Simulation summary

Task: estimate the HISS result for RhScLaSi₂ (100) in I4̄m2 (4.2 Å thick film).
Answer: theoretical energy band gap 0.0 eV